First-principles data

Crystal & Space group & Theory & Single-crystal elastic constant C11 [GPa] & Single-crystal elastic constant C12 [GPa] & Single-crystal elastic constant C13 [GPa] & Single-crystal elastic constant C33 [GPa] & Single-crystal elastic constant C44 [GPa] \\
\hline
TiHfSbP & P$\bar{6}$m2 & r²SCAN & 194 & 74.3 & 91.3 & 210 & 116 \\